Calculated properties

* KVO₃ (P2₁, #4): r2SCAN+rVV10 formation energy -2.5 eV per atom [measured: KVO3 (orthorhombic, Pbcm): formation enthalpy = -1170 kJ/mol]
* K₂MgCd₃Bi₄ (P-4m2, #115): r²SCAN formation energy -0.3 eV per atom
* ScHf₂Fe₆ (I4₁/amd, #141): r²SCAN net spin moment 1.2 μ_B/atom
* Cs₂Cd₅Te₆ (P-4m2, #115): r2SCAN+rVV10 net spin moment 0.0 μ_B/atom
* Li6MgPb2 (P3m1): r²SCAN net spin moment 0.0 μ_B/atom
* calcite-type InBO₃: r²SCAN calculated Eg^dir 4.04 eV
* vacancy-ordered double perovskite Rb2HfBr6 (Fm-3m): r2SCAN+rVV10 ρ 4.66 g/cc, E_hull (compound itself excluded from the hull) -83 meV per atom, cohesive energy 3.78 eV per atom
* MgCr2Te4 (Fd-3m): r²SCAN largest atomic magnetic moment 3.19 Bohr magnetons, volume magnetization μ0M 0.36 T
* Li₂SrTiO₄ (Ama2, #40): r²SCAN ρ 3.67 g/cc, E_hull (compound itself excluded from the hull) 43 meV per atom, cohesive energy 5.51 eV per atom
* Cs7Sn2I8Br3 (P4/mmm): r2SCAN+rVV10 formation energy -1.4 eV per atom
* CuHgSeI (Pna2₁, #33): HSE06+D3 calculated energy band gap 1.6 eV
* La₄O₄(O₂)F₂ (Cmm2, #35): r²SCAN ρ 5.89 g/cc, cohesive energy 6.43 eV per atom
* KNaO (C2/m): r²SCAN net spin moment 0.0 μ_B/atom
* PtBe2 (Cmcm): r²SCAN formation energy -0.6 eV per atom
* K₃NiO₂(O₂)₂ (P-1, #2): r²SCAN formation energy -1.1 eV per atom
* delafossite CuGaO₂ (R-3m, #166), treated as non-magnetic: r²SCAN ρ 6.30 g/cc, cohesive energy 4.61 eV per atom [measured: CuGaO2 (R-3m): density = 6.034 g/cm³ (X-ray)]